Computed values

Calculations on a suspended (111)-oriented film, 0.62 nm in thickness, of nickel disilicide (Fm3̄m, no. 225) (6-atomic-layer slab, Si-terminated on both sides, unrelaxed spacing of 0.78 Å to the subsurface Ni layer, ordered F adlayer of 8 atoms/nm² on the top surface) with RPBE on rescaled r2SCAN geometries (remark: not checked against measurements) yield an E_ads per F atom (vs. ½ F₂, negative = exothermic, ZPE excluded) of -3.79 eV.
With RPBE on rescaled r2SCAN geometries, we obtain for a suspended (100)-oriented film, 1.24 nm in thickness, of cobalt disilicide (Fm3̄m, no. 225) (9 atomic layers, Si-terminated on both sides, ordered F adlayer of 7.1 atoms/nm² on the top surface) (remark: not checked against measurements) an E_ads per F atom (vs. ½ F₂, negative = exothermic, ZPE excluded) of -3.98 eV.
With RPBE on rescaled r2SCAN geometries, we obtain for a suspended (111)-oriented film, 0.74 nm in thickness, of nickel monoaluminide (Pm3̄m, no. 221) (9 atomic layers, Al-terminated on both sides, ordered F adlayer of 7.1 atoms/nm² on the top surface) (remark: not checked against measurements) an E_ads per F atom (vs. ½ F₂, negative = exothermic, ZPE excluded) of -4.21 eV.
Calculations on a free-standing 0.69 nm thick (111) film of Al (Fm-3m) (3 atomic layers, with 7.3 F atoms/nm² adsorbed in an ordered layer on the top face) with PBEsol on rescaled r2SCAN geometries (remark: not checked against measurements; partly reconstructed from the ideal cut) yield an E_ads per F atom (vs. ½ F₂, negative = exothermic, ZPE excluded) of -4.09 eV.
With DFT (r2SCAN), we obtain for a free-standing 0.67 nm thick (010) film of NiSi (Pnma) (4 atomic layers, with 3.5 F atoms/nm² adsorbed in an ordered layer on the top face) (remark: not checked against measurements) an E_ads per F atom (vs. ½ F₂, negative = exothermic, ZPE excluded) of -4.46 eV.
With DFT (r2SCAN), we obtain for a suspended (001)-oriented film, 0.78 nm in thickness, of moly disilicide (I4/mmm, no. 139) (6-atomic-layer slab, Si-terminated on both sides, unrelaxed spacing of 1.29 Å to the subsurface Mo layer, ordered F adlayer of 9.7 atoms/nm² on the top surface) (remark: not checked against measurements) an E_ads per F atom (vs. ½ F₂, negative = exothermic, ZPE excluded) of -4.53 eV.
With RPBE on rescaled r2SCAN geometries, we obtain for a suspended (111)-oriented film, 3.1 nm in thickness, of copper (Fm3̄m, no. 225) (15 atomic layers thick, top surface covered by an ordered fluorine overlayer at 9 atoms nm⁻²) (remark: not checked against measurements) an E_ads per F atom (vs. ½ F₂, negative = exothermic, ZPE excluded) of -2.46 eV.
Calculations on a free-standing 0.66 nm thick (111) film of Rh (Fm-3m) (3 atomic layers, with 8 F atoms/nm² adsorbed in an ordered layer on the top face) with DFT (r2SCAN) (remark: not checked against measurements) yield an E_ads per F atom (vs. ½ F₂, negative = exothermic, ZPE excluded) of -2.70 eV.
With PBEsol on rescaled r2SCAN geometries, we obtain for a suspended (0001)-oriented film, 1.11 nm in thickness, of molybdenum monophosphide (P6̄m2, no. 187) (7 atomic layers, Mo-terminated on both sides, ordered F adlayer of 5.5 atoms/nm² on the top surface) (remark: not checked against measurements) an E_ads per F atom (vs. ½ F₂, negative = exothermic, ZPE excluded) of -4.10 eV.
With RPBE on rescaled r2SCAN geometries, we obtain for a suspended (110)-oriented film, 0.99 nm in thickness, of copper dialuminide (I4/mcm, no. 140) (9 atomic planes, both surfaces truncated at the Al plane 1.35 Å above the next Al plane, ordered array of 4.9 F adatoms per nm² on the upper surface) (remark: not checked against measurements) an E_ads per F atom (vs. ½ F₂, negative = exothermic, ZPE excluded) of -4.35 eV.
With PBEsol on rescaled r2SCAN geometries, we obtain for a free-standing 1.1 nm thick (100) film of Mo (Im-3m) (7 atomic layers, with 10.1 F atoms/nm² adsorbed in an ordered layer on the top face) (remark: not checked against measurements) an E_ads per F atom (vs. ½ F₂, negative = exothermic, ZPE excluded) of -4.33 eV.
Calculations on a suspended (110)-oriented film, 2.95 nm in thickness, of ruthenium monoaluminide (Pm3̄m, no. 221) (14 atomic layers thick, top surface covered by an ordered fluorine overlayer at 7.9 atoms nm⁻²) with PBEsol on rescaled r2SCAN geometries (remark: not checked against measurements) yield an E_ads per F atom (vs. ½ F₂, negative = exothermic, ZPE excluded) of -3.57 eV.
Calculations on a suspended (100)-oriented film, 1.1 nm in thickness, of cobalt monosilicide (P2₁3, no. 198) (film of 20 atomic layers, two mixed Co/Si surfaces cut 0.87 Å above the underlying Co/Si layer, top surface covered with an ordered fluorine adlayer of 5.2 atoms nm⁻²) with DFT (r2SCAN) (remark: not checked against measurements; magnetic here, unlike the bulk, perhaps spuriously) yield an E_ads per F atom (vs. ½ F₂, negative = exothermic, ZPE excluded) of -3.92 eV.
With RPBE on rescaled r2SCAN geometries, we obtain for a suspended (100)-oriented film, 0.61 nm in thickness, of scandium trialuminide (Pm3̄m, no. 221) (3 atomic layers, Al-terminated on both sides, ordered F adlayer of 6 atoms/nm² on the top surface) (remark: not checked against measurements) an E_ads per F atom (vs. ½ F₂, negative = exothermic, ZPE excluded) of -4.07 eV.